Fe₂NiPt in I-4m2, #119 by r²SCAN => μ₀H_A (r²SCAN) 1.6 T, r²SCAN magnetic hardness parameter 0.68, r2SCAN upper bound on the energy product 556 kJ/m³, r²SCAN-calculated μ_0M_s 1.67 T